Computed values

formula	case	theory	remark	result
amorphous SiO2 with 4.1 OH per nm²	reaction O-H* + HfCp(OMe)3 → O-Hf(C5H5)(OMe)2* + MeOH (HfCp(OMe)3 = (cyclopentadienyl)trimethoxohafnium) at a full inhibitor layer of bis(dimethylamino)dimethylsilane (bound by SiMe2(NMe2)2 + H* → SiC4H12N* + C2H7N; 2.1 per nm²), less one molecule per cell,, 1.45 nm² cell	r²SCAN+rVV10	not checked against measurements; one patch of a glass that a learned potential made; the reference layer relaxed to a lower form; the slab has a lower form	E_TS relative to the separated reactants -0.63 eV; energy barrier with respect to the adsorbed state 0.25 eV; inhibitor-induced shift in transition-state energy (inhibited minus uninhibited surface, each at its best site) 0.51 eV; reaction energy from the separated reactants to the adsorbed products -0.94 eV; E(separated products) − E(separated reactants) -0.51 eV
TiN(100) (clean surface)	reaction [C2H6N]* + Ru(PhEt)(Et-chd) → [C2H6N]Ru(PhEt)* + Et-chd (Ru(PhEt)(Et-chd) = (1-ethyl-1,4-cyclohexadiene)(ethylbenzene)ruthenium) at a full inhibitor layer of bis(dimethylamino)dimethylsilane (bound by SiMe2(NMe2)2 → SiC4H12N* + C2H6N*; 1.1 per nm²), 1.78 nm² surface unit cell	optB88-vdW//r²SCAN+rVV10	not checked against measurements; from a constrained structure, not a true saddle	E_TS relative to the separated reactants 2.07 eV